First-principles data

harmonic transition-state theory on optB88-vdW//rev-vdW-DF2 predicts that the reaction chain-C6* → CCCC* + C2* on Al/Rh-terminated RhAl(110) (chain-C6: a chain of bare carbon atoms) (remark: the same calculation in rev-vdW-DF2 missed its lab check on barriers) has a 200 °C forward rate constant, log10(k/s⁻¹) of -7.2, a 300 °C forward rate constant, log10(k/s⁻¹) of -3.8, a 400 °C forward rate constant, log10(k/s⁻¹) of -1.4 and a log10 of the reverse rate constant in s⁻¹ at 300 °C, per site at unit coverages of 0.7.

transition-state theory on r2SCAN+rVV10 (no better than guessing on published processes) gives the initial uptake of HfCl4 after the inhibitor HCOOH (100 Pa; a full layer wherever it stays) on bare W(110) versus amorphous Si3N4 with 4.3 NH2 and 4.3 NH per nm² (precursor at 10 Pa) (remark: this method missed its lab check on sticking probabilities; first steps on ideal surfaces, not a film's selectivity; one patch of a glass that a learned potential made; the limits are for a further step that takes 1 s or no time; the slab has a lower form; this approach missed its lab check on selectivity; uptake on Si3N4 may be too high; uptake on W(110) may be too high) a lower limit of log10 of the uptake-rate ratio W(110)/Si3N4 at 250 °C of -8.2 and an upper bound of log_10(r_W(110)/r_Si3N4), r = uptake rate, at 250 °C of 6.2.

RPBE predicts that a regular Si-N bond near the interface of nitrided SiO2 on 4H-SiC(11-20) (0.8 Å into the 4H-SiC from interface 1, total charge 0, reaction: among the atoms of Si-N + HF, a step that breaks F-H and forms Si-F and N-H) (remark: one path at one site in one model; not checked against measurements) has an energy of the final state relative to the initial state of 0.66 eV.

PBEsol predicts that manganese at the coincidence-lattice interface of rhodium (111) with the (0001) face of β-phase Si3N4 (one solute atom per 1.56 nm², matched at 25:3 surface cells, rotated by 30°, Si3N4 strained by 2% and 2%) (remark: the same calculation in r2SCAN missed its lab check; an idealized interface, with no sites tried inside the Si3N4; includes a transfer of charge that parted faces wouldn't have) has a Rice-Wang change in work of separation per solute atom, solute on the Si3N4 fracture surface (negative if embrittling) of 0.48 eV.

ωB97M-V//ωB97X-D3(BJ) predicts that the gas-phase dissociation Me2SO⁺ → CH3SO + CH3⁺ (parent molecule: dimethyl sulfoxide) (remark: not checked against measurements) has a dissociation energy at 0 K of 3.24 eV.

HSE06 gives the Si_Ga–V_Ga center in GaN (gallium mononitride) (charge -1, spin 1/2, about C1 symmetry, nucleus: Ga with 4 N at 1.92 to 1.95 Å, 1.93 Å from the atom with the most spin) an e²qQ/h for ⁶⁹Ga of -12.4 MHz, a quadrupolar asymmetry parameter ηQ of 0.68, an integrated spin magnetization in the atom's Voronoi volume of -0.002 electrons, a Ns↑ − Ns↓ in the atom's PAW sphere of -0.005 electrons, a Np↑ − Np↓ in the atom's PAW sphere of -0.011 electrons and an integrated d spin density inside the atomic PAW sphere of 0.010 electrons.

rev-vdW-DF2//r2SCAN+rVV10 gives a neutral Sn atom on Si's site in SiC (4H polytype, (11-20) face, H-covered) (1.07 nm² cell) (remark: r2SCAN+rVV10 missed its lab check) a segregation energy from the fifth atomic layer to the top atomic layer (negative if favourable) of -0.80 eV, a segregation energy from the fifth atomic layer to the second atomic layer (negative if favourable) of -0.22 eV, a segregation energy from the fifth atomic layer to the third atomic layer (negative if favourable) of -0.06 eV and a segregation energy from the fifth atomic layer to the fourth atomic layer (negative if favourable) of -0.01 eV.

LAK on r2SCAN+rVV10 geometries predicts that 2H-MoSe2 (P63/mmc) with Ta on 4.17% of the Mo sites (6.7×10²⁰ cm⁻³) (bulk layered crystal, periodic array of neutral dopants, at the undoped r2SCAN+rVV10 lattice, no spin-orbit coupling) (remark: the same calculation in HSE06 missed its lab check; the sampled k-points may miss some valleys) has an optical mass of the pristine host at the same hole density with compensating jellium of 0.993 m0 and an unscreened plasma energy of the pristine host with as many holes and a uniform compensating background charge of 0.967 eV.